Compound; Space group; Theory; Result
TlPCl3; P-1; r2SCAN+rVV10 shifted to the HSE06 gap; refractive index at 589 nm 3.08
Sr2LaAu6; P6/mmm; DFT (r2SCAN); "field gradient Vzz (Au) 29.1 ×10²¹ V/m²; field gradient's asymmetry (Au) 0.20; quadrupole coupling size (Au) 385 MHz; highest NQR line (Au) 194 MHz"
Fe2Pt2Cu3; C2/m; r2SCAN + SOC; "orbital moments (spins along b, Fe) 0.053 μB; orbital moments (spins along [−0.60 0 1], Fe) 0.043 μB; orbital moments (spins along [−0.60 0 1], Pt) 0.083 μB"
tetragonal NbAs(001) grown on δ-UO3(110); -; r2SCAN+rVV10; interface dipole -0.91 eV